HSE06 ΔSCF on r2SCAN geometries predicts that a substitutional Mg impurity at the Hf site paired with a substitutional C impurity at the O site in monoclinic HfO₂ (space group P2₁/c) (charge -2, on the O site with 3 Hf at 2.04 to 2.14 Å, atom: Hf with 6 O at 2.13 to 2.19 Å and 1 C at 2.15 Å, 2.1 Å from the defect) (remark: such values missed their lab check, which had only other elements; the frozen core may make Hf's shifts 10 to 20% too large) has a ΔE_B(Hf 4f) relative to the perfect crystal of -1.25 eV. r2SCAN ΔSCF on HSE06 geometries predicts that a Hf atom (bonded to 6 O at 2.03 to 2.11 Å; 5.3 Å into the amorphous HfO2 from the SiO2/HfO2 interface nearest the channel's lower face) in a stack of La-doped HfO₂/SiO₂ gate stack on Si(001) (remark: atoms' shifts narrowly missed their lab check; one small model of the interface; a final state kept from drawing electrons into an empty level; the frozen core made Hf's shifts 21% too large in test molecules) has a Hf 4f core-electron binding energy shift (ΔCEBE), with the a-HfO₂ interior average set to zero of -0.33 eV. HSE06 ΔSCF gives a Hf atom (bonded to 5 O at 1.95 to 2.12 Å; 4.5 Å from the defect's centre; 1.3 Å into the amorphous HfO2 from the interface) at an O vacancy with added H (charge +3; 0.9 Å into the amorphous HfO2 from the interface) in a stack of amorphous SiO₂ with an amorphous HfO₂ overlayer (remark: atoms' shifts narrowly missed their lab check; one small model of the interface; includes a wider rearrangement of the stack; atoms move off their sites; the passivant doesn't stay bonded at the defect; the frozen core made Hf's shifts 21% too large in test molecules) a core-level shift (CLS) of Hf 4f from its mean binding energy inside the pristine (defect-free) amorphous HfO₂ of 1.01 eV.